| crystal | case | theory | remark | transition level below conduction band (+1/-1) [eV] | transition level above valence band (+1/-1) [eV] |
|---|---|---|---|---|---|
| N on O's site in amorphous In-Ga-Zn oxide (In:Ga:Zn = 5:1:6) | at an O site originally bonded to In at 2.03 Å, Zn at 2.05 Å, In at 2.09 Å, Zn at 2.44 Å | DD-PBE0 | a learned potential made the glass; not checked against measurements, and a related check on crystals missed; one site in one model | 0.63 | 2.32 |